DFT results

Q: What does r²SCAN+rVV10 give for WTeS/MgPSe$_{3}$ bilayer?
A: The interface binding energy is 14.91 meV Å⁻², the interfacial distance is 3.51 Å and the interlayer dipole step is 0.08 eV.

Q: What does HSE06 give for F-43m GaN(110) on F-43m GaAs(110) (remark: this method missed its lab check)?
A: The VBM of GaN relative to GaAs is -1.64 eV and the CBM of GaN relative to GaAs is 0.04 eV.
Experimentally, the interface of GaAs with GaN (cubic) has a valence band offset of 1.84 eV (GaAs's edge is the higher, XPS) and a conduction band offset of 0.9 eV (GaN's edge is the higher, film, approximate, from thermionic fit to SIS diode data, temperature-dependent I-V).

Task: estimate the r²SCAN with HSE06 band edges result for a film of Ta$_{3}$Rh on a-ZrO$_{2}$ (remark: a learned potential made the glass; doubtful).
Answer: hole barrier height 3.917 eV

Task: estimate the r²SCAN+rVV10 with HSE06 band edges result for the platinum(111)/single-layer palladium diselenide junction (remark: the sheet didn't stay whole; this method failed a lab check: a barrier's change between two contacts, against spectra).
Answer: electron barrier height 1.029 eV and hole barrier height 1.216 eV